Computed values

| crystal | method | remark | result |
|---|---|---|---|
| lone Re adatom on a suspended h-BN sheet, one layer thick, with a tetravacancy of one N and its three neighbours, its 6 edge atoms replaced by O | RPBE on r2SCAN+rVV10 geometries | the same calculation in r2SCAN+rVV10 missed its lab check | energy relative to an adatom on the pristine sheet (at its deepest site) -0.01 eV; energy relative to an adatom on the pristine sheet (at the transition state for passing through) 2.00 eV |
| Re adatom on free-standing 1L 1H-MoS2 with one V_Mo point defect | HSE06+rVV10 on r2SCAN+rVV10 geometries | the same calculation in r2SCAN+rVV10 missed its lab check | energy relative to an adatom on the pristine sheet (at its deepest site) -12.65 eV |
| single Re atom on S-deficient freestanding monolayer 1H-TaS2, one S atom removed from the top surface | RPBE on rev-vdW-DF2 geometries | the same calculation in r2SCAN+rVV10 missed its lab check | energy relative to an adatom on the pristine sheet (at its deepest site) 0.58 eV; energy relative to an adatom on the pristine sheet (at the transition state for passing through) 2.76 eV |
| one rhenium atom on free-standing graphene with a six-atom hole (one ring) whose 6 rim atoms each carry one fluorine atom | HSE06+rVV10 on r2SCAN+rVV10 geometries | the same calculation in r2SCAN+rVV10 missed its lab check | energy relative to an adatom on the pristine sheet (at the transition state for passing through) 0.90 eV |